Q: What does r²SCAN+rVV10 give for the Ir_{Co} defect in Ca2CoCuN2 [Pmmm] (1 in 4)?
A: The net spin moment of the cell is 0.029 μB and the largest spin moment on one atom is 1.522 μB.

Q: What does r²SCAN+D3(BJ) give for the neutral Nb_{i} defect in NbSeBr3 [P2/c] (40-atom cell)?
A: The net spin moment of the cell is 1 μB and the largest spin moment on one atom is 0.967 μB.

Q: What does r²SCAN+rVV10 give for Zn substituting for Li in LiCl [F-43m] (1 in 27)?
A: The net spin moment of the cell is 1 μB and the largest spin moment on one atom is 0.400 μB.

Q: What does r²SCAN+D3(BJ) give for the neutral V_{Cu} defect in a sheet of copper aluminium ditelluride (36-atom cell) (remark: doubtful: the moment doesn't fit the electron count, so bands are partly filled on this k-mesh)?
A: The net spin moment of the cell is 0.597 μB and the largest spin moment on one atom is 0.052 μB.

Task: estimate the optB88-vdW result for the P_{O} defect (site 1 of 3) in InWO4F [C2/m] (1 in 16).
Answer: net spin moment of the cell 1.001 μB and largest spin moment on one atom 0.335 μB

Task: estimate the rVV10 result for the N_{Se} defect (site 1 of 4) in W2CrSe4Te2 [P3m1] (1 in 16) (remark: doubtful).
Answer: net spin moment of the cell 0.125 μB and largest spin moment on one atom 1.616 μB

Task: estimate the r²SCAN+rVV10 result for the Cu_{Ni} defect (site 1 of 3) in Mg3Ni5O8 [R-3m] (1 in 10) (remark: not the ground state).
Answer: net spin moment of the cell 17 μB and largest spin moment on one atom 1.674 μB

Task: estimate the PBEsol result for As substituting for O in rock-salt CaO [Fm-3m] (1 in 16).
Answer: net spin moment of the cell 1 μB and largest spin moment on one atom 0.436 μB

Task: estimate the r2SCAN result for In substituting for Sn (site 2 of 2) in Zr2Sn3S10 [P-3m1] (1 in 9).
Answer: net spin moment of the cell 1 μB and largest spin moment on one atom 0.134 μB

Q: What does r2SCAN give for Ga substituting for Cr in BaCrP2O7 [P-1] (1 in 4) (remark: doubtful: two programs disagree under PBEsol)?
A: The net spin moment of the cell is 13 μB.

Q: What does HISS give for Sb substituting for Se in Ba2Ag2NiO2Se2 [I4/mmm] (1 in 8) (remark: doubtful: the cells may be in different spin or electronic states, so their differences needn't come from the stated change)?
A: The net spin moment of the cell is 7 μB.

Task: estimate the r2SCAN result for the Sn_{Ga} defect in GaAl2BN4 [I-4] (1 in 5) (remark: doubtful: the moment doesn't fit the electron count, so bands are partly filled on this k-mesh).
Answer: net spin moment of the cell 0.556 μB and largest spin moment on one atom 0.050 μB

Q: What does PBEsol+SOC give for Sc substituting for Zn (site 2 of 2) in 4H-ZnS [P63mc] (1 in 16) (remark: doubtful: the moment doesn't fit the electron count, so bands are partly filled on this k-mesh)?
A: The net spin moment of the cell is 0.894 μB, the largest spin moment on one atom is 0.480 μB and the largest orbital moment on one atom, in size is 0.008 μB.

Q: What does r2SCAN give for the Ge_{B} defect in CsBC4N4 [C2/c] (1 in 4)?
A: The net spin moment of the cell is 1 μB and the largest spin moment on one atom is 0.078 μB.

Task: estimate the r²SCAN+rVV10 result for the Fe_{Ru} defect in Ba3Ru2NiO9 [P-3m1] (1 in 4) (remark: not the ground state).
Answer: net spin moment of the cell 16 μB and largest spin moment on one atom 2.707 μB

Q: What does HISS give for the neutral V_{Cr} defect (6-fold site) in MgCr5S8 [I-4m2] (28-atom cell)?
A: The net spin moment of the cell is 26 μB and the largest spin moment on one atom is 3.065 μB.